Q: What does r2SCAN meta-GGA give for MnIr2Ga (P4/mmm, No. 123)?
A: The density of states within about 0.2 eV of the Fermi energy is 0.490 states/eV per atom, the near-E_F spin polarization is 81.18 % and the largest atomic spin magnetic moment is 3.716 μ_B.

Q: What does rVV10 give for InGaSe2I2 (Cm) (+1.5% biaxial strain in the (010) plane, other dimensions held) (remark: without LO-TO splitting)?
A: The highest optical phonon frequency at Γ is 238 cm-1.